Calculated properties

| crystal | system | method | remark | intrinsic coercive field from the path's steepest slope (forward) [MV/cm] | intrinsic coercive field from the path's steepest slope (backward) [MV/cm] |
|---|---|---|---|---|---|
| wz-GaN with Sc on 50% of all cation sites, added plane by plane to adjacent (0001) layers | zero stress, Ga24Sc24N48 supercell, homogeneous polarization switching via the layered hexagonal phase | DFT (PBEsol) | the same calculation in r2SCAN+rVV10 missed its lab check; real films switch at far lower fields | 14.1 | 14.1 |
| polar orthorhombic (Pca21) HfO2 with Al on 6.25% of the cation sites and compensating vacancies on 1.56% of the O sites | (001) film at -3% biaxial strain, one quasi-random Hf30Al2O63 cell, uniform polarization reversal with the polar and spacer layers swapping roles | r2SCAN meta-GGA | the same calculation in r2SCAN+rVV10 missed its lab check; real films switch at far lower fields | 13.1 | 10.0 |